{"compound": "cubic hafnium zirconium carbide Hf3ZrC4", "space_group": "Pm-3m, No. 221", "system": "cell parameters taken from Hf3TaC4", "method": "MACE-MPA-0 (machine-learned potential)", "shear modulus (Hill average) [GPa]": 220.4, "Young's modulus (Hill average) [GPa]": 539.5, "elastic constant C11 [GPa]": 651.5, "elastic constant C12 [GPa]": 163.1, "elastic constant C44 [GPa]": 205.8, "Poisson's ratio (Hill average)": 0.224}
{"compound": "orthorhombic zirconium titanium selenide Zr3TiSe8", "space_group": "Amm2, No. 38", "method": "SevenNet-l3i5 (machine-learned potential)", "remark": "doubtful: it relaxed to a cell whose proportions differ from the given one's by over 8%", "formation energy [eV per atom]": -1.15}
{"compound": "trigonal W2SSe3", "space_group": "P3m1, No. 156", "system": "(0001) in-plane biaxial strain of -3.6%", "method": "rev-vdW-DF2", "lattice constant a [Å]": 3.150, "lattice constant c [Å]": 13.13, "density [g/cm³]": 9.365, "mean distance to the nearest neighbour [Å]": 2.484, "shortest distance from W to its first shell of neighbours [Å]": 2.406, "longest distance from W to its first shell of neighbours [Å]": 2.528}
{"compound": "rhombohedral yttrium oxide (Y2O3)", "space_group": "R3m, No. 160", "method": "DFT-PBEsol", "calculated smallest direct gap [eV]": 3.033, "expt.": "Y2O3 (Ia-3): band gap = 5.6 eV (approximate value)"}